DFT-r2SCAN predicts that Ta4ReRu (Cmmm) has a density of 16.83 g/cm³, an energy above competing phases of -8 meV/atom, a cohesive energy of 8.01 eV/atom and a states at Fermi level of 0.31 per eV per atom.
r2SCAN+rVV10 predicts that the (01-12) surface of Sn3AsTe2 (P-3m1) has a surface energy of 0.4 J/m².
DFT-r2SCAN predicts that the (211) facet of NdLuSc$_2$O$_6$ (Pmn2$_1$) has a surface energy of 1.4 J/m².
DFT-r2SCAN predicts that Al2Ti5N3 (R-3m) has a volume of 12 Å³ per atom.
DFT-r2SCAN gives Ti2InN (P63/mmc) a spin polarisation of the current, negative for the minority spin of 0.00 %, a lowest plasma frequency of any direction of 3.22 eV, a highest plasma frequency of any direction of 3.38 eV, a resistivity times mean free path of 17.2 10⁻¹⁶ Ω m², a resistivity times mean free path, along the best axis of 15.3 10⁻¹⁶ Ω m² and a resistivity times mean free path, along the worst axis of 18.3 10⁻¹⁶ Ω m².
DFT-r2SCAN predicts that the (01-12) surface of Sn4Sb (R-3m) has a surface energy of 0.5 J/m².
r2SCAN+U gives Mo$_2$O$_3$(PO$_4$)$_2$ (Pc) (temperature: 300) a lattice thermal conductivity along c at 300 K by the Boltzmann equation in r2SCAN+U of 2.45 W/(m K).
r2SCAN, harmonic gives RuPdAs$_6$ (Pn$\bar{3}$) a lowest optical phonon at Γ (negative if imaginary) by r2SCAN of 79 cm⁻¹, a highest phonon at Γ without the LO shift by r2SCAN of 287 cm⁻¹, a lowest phonon among the waves that double the cell (negative if imaginary) by r2SCAN of 59 cm⁻¹, a most imaginary phonon (negative, or 0 if there is none) by r2SCAN of 0 cm⁻¹, a top of the phonon spectrum by r2SCAN of 287 cm⁻¹ and a mean phonon frequency by r2SCAN of 194 cm⁻¹.
DFT-r2SCAN gives Mn$_3$Sb (Cmcm) a largest atomic moment of 4.16 μB, a magnetisation of 0.00 T, a size of the spin polarisation at Fermi level of 0.00 % and a lead of parallel spins over the best other order of -126 meV per magnetic atom.
DFT-HSE06 gives Si16BC14N (P-42m) a theoretical band gap of 1.9 eV.
r2SCAN+rVV10 gives Ga3Mo4Se10S (P321) a formation energy of -0.7 eV per atom.
r2SCAN+rVV10 predicts that the (31$\bar{1}$) facet of LiGe$_2$Br$_5$ (Cm) has a surface energy of 0.1 J/m².
DFT-r2SCAN gives the (201) facet of NiAlSi (P4/nmm) (NM calculation) a work function of 4.7 eV.
r2SCAN, Reuss's bound at 300 K gives Lu2Cu2O5 (Pna21) a Reuss bulk modulus at 300 K by r2SCAN of 136.7 GPa.
DFT-r2SCAN gives Sc$_6$ZrN$_7$ (C2/m) a bulk modulus of 221 GPa.
AMSET without the carriers' screening of phonons (r2SCAN's bands fitted to HSE06's, with spin-orbit coupling) gives ZnSb$_2$ (P2$_1$/c) (temperature: 600, bands: hse06, carriers: electrons, doping: 19) a rate at which polar phonons scatter electrons in the pure crystal at 600 K of 15.5 per ps and a Seebeck coefficient with 10¹⁹ electrons per cm³ at 600 K by AMSET of -354 μV/K.